Computed values

crystal  space group  theory  result
AlBNP  P3m1  HSE06  N(E) within ~0.4 eV of EF 0.112 states/eV per atom
Sr3ZnTaNbO9  P3m1  GW (G0W0@r2SCAN)  theoretical E_gap 4.94 eV